Simulation summary

B₄Co₂LaRu₂Y [C222, No. 21] (under uniaxial strain of -0.75% in the [100] direction) was studied in CHGNet 0.3.0 (machine-learned potential), where its energy relative to the unstrained cell equals 0.336 meV/atom and its uniaxial stress, positive in tension equals -1.009 GPa. black P (+3% shear, axes [100] and [001]) was studied in optPBE-vdW, where its energy relative to the unstrained cell equals 3.012 meV/atom and its shear stress equals 1.551 GPa. zinc-blende HgSe [F-43m] (-1% uniaxial strain along [111]) was studied in N12, where its energy relative to the unstrained cell equals 0.555 meV/atom and its uniaxial stress, positive in tension equals -0.565 GPa. Within PET-OMAD-S+D3(BJ) (machine-learned potential), S₂SeZn₃ [P3m1, No. 156] (biaxial ε∥ = +3%, (0001) plane) is found to have an energy relative to the unstrained cell of 15.93 meV/atom and a mean in-plane stress, positive in tension of 4.192 GPa. Cd₃STe₂ [Imm2, No. 44] (biaxial ε∥ = -2%, (001) plane) was studied in PBEsol, where its energy relative to the unstrained cell equals 3.662 meV/atom and its mean in-plane stress, positive in tension equals -0.896 GPa. Cd4SnSe5 [I4/mmm] (-2% uniaxial strain along [110]) was studied in PET-MAD-S 1.6 (machine-learned potential), where its energy relative to the unstrained cell equals 2.948 meV/atom and its uniaxial stress, positive in tension equals -2.014 GPa. R-Nb₂O₅ (ε = +2% along [010], all other strain components zero) was studied in MACE-MPA-0+D3(BJ) (machine-learned potential), where its energy relative to the unstrained cell equals 4.616 meV/atom and its uniaxial stress, positive in tension equals 4.996 GPa. HgSeTe₄Zn₄ [Cm, No. 8] ((001) biaxial strain, ε∥ = +1.5%, ε⊥ = 0) was studied in PET-OMAD-S (machine-learned potential), where its energy relative to the unstrained cell equals 4.113 meV/atom and its mean in-plane stress, positive in tension equals 1.501 GPa. bismuth rhodium iodide (BiRhI₆) [C2, No. 5] (under uniaxial strain of -2.25% in the [100] direction) was studied in r²SCAN+D3(BJ), where its energy relative to the unstrained cell equals 1.511 meV/atom and its uniaxial stress, positive in tension equals -0.562 GPa. Within PET-OMat-S+D3(BJ) (machine-learned potential), zinc-blende MgSe [F-43m] (+0.8% biaxial strain in the (001) plane) is found to have an energy relative to the unstrained cell of 0.393 meV/atom and a mean in-plane stress, positive in tension of 0.300 GPa. calcium lead fluoride (Ca₃PbF₈) [Pm-3m, No. 221] ((001) biaxial strain, ε∥ = +1.6%, ε⊥ = 0) was studied in PBEsol, where its energy relative to the unstrained cell equals 4.333 meV/atom and its mean in-plane stress, positive in tension equals 2.942 GPa. Within SOGGA, K2NiF4-type Ca₂O₄Si [I4/mmm, No. 139] (biaxial ε∥ = +1%, (100) plane) is found to have an energy relative to the unstrained cell of 1.939 meV/atom and a mean in-plane stress, positive in tension of 3.243 GPa. Within PBEsol, Ag₂AsS₃ [Imm2, No. 44] (biaxial ε∥ = -4.5%, (100) plane) (remark: doubtful) is found to have an energy relative to the unstrained cell of 23.02 meV/atom. Within MACE-MPA-0 (machine-learned potential), A15 Fe (biaxial ε∥ = -1.2%, (001) plane) is found to have an energy relative to the unstrained cell of 3.284 meV/atom and a mean in-plane stress, positive in tension of -3.785 GPa. scandium indium gallium nitride (Sc₃In₃Ga₂N₈) [P2/m, No. 10] (biaxial ε∥ = -1.2%, (010) plane) was studied in r²SCAN+D3(BJ)+SOC, where its energy relative to the unstrained cell equals 4.475 meV/atom and its mean in-plane stress, positive in tension equals -5.399 GPa. Within PBEsol, HgGa2S2Se2 [C2] (+4.5% shear strain between [100] and [010]) is found to have an energy relative to the unstrained cell of 4.425 meV/atom and a shear stress of 1.327 GPa.